Task: estimate the HSE06-D3(BJ) on r²SCAN+rVV10 geometries result for a stack of MoSe2, WSe2 and WSe2 (bottom to top) in AbA CaC BcB stacking (site letters run upward, cations lowercase and anions uppercase, layers constrained to equal in-plane lattice constants) (remark: not checked against measurements).
Answer: electrostatic potential offset between vacuum plateaus (top minus bottom) 119.0 mV and out-of-plane dipole moment per unit area P_2D (positive upward) 1.054 pC/m

Q: What does RPBE//rev-vdW-DF2 give for an adlayer of atomic Si on Si-terminated PtSi(011) (axes b < a < c) (supercell area of 1.58 nm²) (remark: not checked against measurements; at best metastable in rev-vdW-DF2; lies above a mixture of thinner and denser layers in rev-vdW-DF2)?
A: The ΔE_f per adsorbate at 15.2 nm^-2 vs. SiH4(g) and H2(g), mean is 0.19 eV.